Simulation summary

Calculations on a Ge atom (in GeH3O3; bonded to 2 H and O, and to O of the surface) of the adsorbed product of the step O-GeH3* + O3 → O-GeH2(OOOH)* (earlier: Ge2H6 binds at O-H and loses GeH3 as GeH4; GeH3 = germyl) on α-cristobalite SiO2(101) slab with single (Q3) silanols at a coverage of 4.9 nm⁻² (adsorbed at an areal density of 0.61/nm²) with PBEsol ΔSCF on r²SCAN+rVV10 geometries (remark: not checked against measurements; a 3p hole stands in for the 3d one; the product may have lower forms) yield a Ge 3d5/2 CLS vs. the Ge site with 3 H and one Ge as bonded neighbors in gas-phase Ge2H6 of 1.14 eV.